When an O atom (neighbours In at 2.04 Å (which has 4 O), In at 2.06 Å (5 O), In at 2.24 Å (6 O); 3.23 Å from the defect) at an O vacancy (charge +1; the missing O was bonded to 3 In and 1 Zn; nearest metals Zn at 1.8 Å, In at 2.0 Å, In at 2.3 Å, In at 2.5 Å and Ga at 3.6 Å) in InGaZnO4 in the amorphous phase is calculated with LAK on r2SCAN geometries (remark: not checked against measurements; a learned potential made the glass; this form is never the stable one in HSE06), the ¹⁷O Fermi contact term is -39.2 MHz, the ¹⁷O hyperfine coupling A_xx (smallest-magnitude principal value) is -27.4 MHz, the ¹⁷O HFC tensor principal value of intermediate magnitude is -27.5 MHz and the principal value of A(¹⁷O) with the largest magnitude is -62.8 MHz.

When the step with initial state CO* and final state C* + O* on Pt (111) is calculated with rev-vdW-DF2, the length of the breaking C-O bond in the transition state is 1.90 Å, the magnitude of the TS imaginary frequency with the slab atoms held fixed is 392 cm^-1, the net Bader charge of the adsorbate at the transition state is -0.72 e and the E_ZPE(TS) − E_ZPE(IS) is -0.05 eV.